{"compound": "C4RuSc3", "space_group": "Immm, orthorhombic", "system": "(100) slab, 8.2 Å film", "method": "LDA", "work function [eV]": 3.19}
{"compound": "CuPt-ordered In0.5Al0.5P", "space_group": "R3m, rhombohedral", "system": "(11-20) slab, 4.0 Å film", "method": "PBEsol", "electron affinity [eV]": 3.77}